| crystal | method | remark | result |
|---|---|---|---|
| reaction H2* + Cl* → HCl* + H* on Sc/Si-terminated ScSi(010) (axes c < a < b) | harmonic transition-state theory on optB88-vdW//rev-vdW-DF2 | the same calculation in rev-vdW-DF2 missed its lab check on barriers; freeing the products takes more than this barrier; probably too high; no saddle, and the path may rise further; a reactant or product has no intact minimum | log10 of the forward rate coefficient in s⁻¹ per surface site at 200 °C, for unit coverages of the reactants -7.7; log10 of the forward rate coefficient in s⁻¹ per surface site at 300 °C, for unit coverages of the reactants -3.9; log10 of the forward rate coefficient in s⁻¹ per surface site at 400 °C, for unit coverages of the reactants -1.3 |
| B2* → 2 B* on Co/Si-terminated CoSi(100) | harmonic transition-state theory on optB88-vdW//rev-vdW-DF2 | the same calculation in rev-vdW-DF2 missed its lab check on barriers; the surface itself rearranges; the saddle has no imaginary mode on a rigid slab | log10 k$_{fwd}$ (s⁻¹) at 200 °C -6.3; log10 k$_{fwd}$ (s⁻¹) at 300 °C -2.9; log10 k$_{fwd}$ (s⁻¹) at 400 °C -0.4 |